First-principles data

At the r2SCAN+D3(BJ) level, a freestanding sheet of ThNAt in P4/nmm (3-layer) shows an average nearest-neighbor distance of 2.769 Å, a z_max − z_min of the atomic positions of 25.82 Å and an average interlayer distance d of 9.672 Å.
At the HSE06 hybrid DFT level, a Sn_Ge center (site 2 of 5) in Ge5Si in P2_1 (1 out of 20) shows a calculated maximum bandgap in the neighbourhood of the Fermi energy of 0.473 eV and a calculated energy gap between occupied and unoccupied states of 0.473 eV.
According to DFT (PBEsol), a neutral V_Ni center (site 1 of 2) in Ni in R-3m (27-atom simulation cell) (remark: doubtful: it relaxed to a cell whose proportions differ from the given one's by over 8%) has a density of states N(E) averaged over approximately EF ± 0.4 eV of 1.571 states/eV per atom, a degree of spin polarisation around EF of -68.57 %, a total spin moment per cell of 17.04 Bohr magnetons and a maximum site-projected spin moment of 0.710 Bohr magnetons.
At the DFT (PBEsol) level, SrMnZrN3 in P2_1/m shows a formation energy from the elements of -1.09 eV/atom.